Compound  Symmetry  System  Theory  Result
ordered Hf0.5Zr0.5Se2  #7  -  WC  orientationally averaged effective hole mass (harmonic average) 0.273 mₑ; E_mix (ref. ZrSe2 and HfSe2, both Pca21) 0.652 meV atom⁻¹
intermetallic La3Cu2Zn  #123  (110)-oriented surface, 10.3 Å film  r2SCAN+D4+SOC  calculated electronic band gap 0.00 eV